Calculated properties

the reaction Ta(HCl)NCl4* → TaNCl4* + HCl* on N-terminated ε-TaN(10-11) by r2SCAN+rVV10//rev-vdW-DF2 (remark: the same calculation in rev-vdW-DF2 missed its lab check; no saddle, as the path falls straight to the products; a reactant or product has no intact minimum; further bonds break past the saddle) → energy of the proposed path's top above the adsorbed reactant 0.29 eV
ordered Ga₀.₇₅Al₀.₂₅P (#215), aluminum-site gadolinium, ordered alloy, chemical potentials referenced to the elemental phases by r2SCAN with HSE06 band edges (remark: not converged with the cell's size; the guest's 4f shell is frozen; not checked against measurements) → formation energy with Fermi level in mid gap 0.48 eV, most stable charge with Fermi level in mid gap 0.00 e
monoclinic HfO2 (P21/c), Nb on Hf's site next to interstitial H, charge -1, spin 1/2, about C1 symmetry by r2SCAN on HSE06 geometries → net spin on all the H atoms -0.01 electrons, net spin on all the Hf atoms 0.05 electrons, net spin on all the Nb atoms 0.77 electrons, net spin on all the O atoms 0.19 electrons
BaF₂ bulk (Fm-3m), etch reaction BaF2(s) + HNMe2(g) → BaF(NMe2)(g) + HF(g) by RPBE//r2SCAN+rVV10 (remark: only r2SCAN+rVV10 has a lab check's verdict) → overall reaction energy per atom removed 4.48 eV
In-Ga-Zn oxide (amorphous, 2:3:1 metal atomic ratio), Ga atom (with a share of the trapped electrons; neighbours O at 1.89, 1.91 and 2.04 Å; nearest metal Zn at 2.62 Å; 1.51 Å from the defect) at an O vacancy (charge 0; the missing O was bonded to 2 Ga and 1 Zn; nearest metals Ga at 1.5 Å, Zn at 1.8 Å, In at 2.5 Å, Ga at 3.0 Å and Zn at 3.2 Å) by LAK on r2SCAN geometries (remark: such values missed their lab check; a learned potential made the glass; the sign means little, as η is near 1) → quadrupole coupling C_Q of ⁷¹Ga -26.0 MHz, field-gradient asymmetry η 0.89
aqueous [In(C4H4O6)(OH)(H2O)4], octahedral, singlet, ligand bound by 1 carboxyl O, protonated at alcohol O ×2; ligand, in any protonation state: L-tartrate by ωB97M-V/SMD//B3LYP-D4 with no outer waters → Wiberg bond order from In to the ligand's carboxyl O 0.37, Wiberg bond order from In to hydroxide 0.60, lowest Wiberg bond order from In to water 0.27, highest Wiberg bond order from In to water 0.30
Pd diffusion in bulk fcc Cu by r2SCAN (remark: this method missed its lab check) → energy of the substitutional Pd above the most stable state of Pd there 0.00 eV, energy of the pair of substitutional Pd and a vacancy on Cu sites above the most stable state of Pd there 1.12 eV
the gas-phase ligand exchange MoO2I2 + TiCl4 → MoO2ClI + TiCl3I by PW6B95-D3(BJ)//ωB97X-D3(BJ) (remark: not checked against measurements) → transition-state enthalpy at 298 K (relative to the separated reactants, singlet path, step 2 of 2) 20.0 kJ/mol
uncovered (0001) face of ruthenium, surface Ru atom (bonded to 9 Ru, and to N of the adsorbate; 0.1 Å above the adsorbate-free surface's top heavy atom; one of 3 alike) beside intact adsorbed Ta(NtBu)(NEt2)3, at a coverage of 0.63/nm² by RPBE ΔSCF on r2SCAN+rVV10 geometries (remark: its lab check passed, but had no case like this) → core-level Ru 3d5/2 binding energy (from the Fermi level, calibrated to one measured line) 279.81 eV, core-level Ru 3d5/2 binding-energy shift (relative to the substrate's own line) -0.19 eV
V_N defect in the interface region of a-Al₂O₃ on a-Si₃N₄, at a depth of 3.1 Å in amorphous Si₃N₄ from interface 2, 3-fold coordinated by Si by r2SCAN (remark: one site in one model; shallow levels aren't counted) → stable charge with the Fermi level at the VBM of amorphous Si3N4 1 e, stable charge with the Fermi level at the CBM of amorphous Si3N4 -1 e
amorphous InGaZnO4 with 6.9 OH per nm², band of the antisymmetric Al-C stretch of CH3 bonded to Al (mixed with the skeletal bend at Al bonded to two C and two O; one mode per cell) at the reacting site after the step O-H* + AlMe3 → O-AlMe2* + CH4, 1.2 nm² cell by PBEsol (remark: one small patch, and a learned potential made the glass; the product may have lower forms) → mean length of the stretching bonds 1.972 Å
gas-phase reaction of CuI with CH₄ giving the oxidative-addition product CuH(CH₃)I by ωB97M-V//ωB97X-D3(BJ) (remark: this method missed its lab check on activation energies) → activation enthalpy at 298 K (from separated reactants, triplet path) 366.5 kJ/mol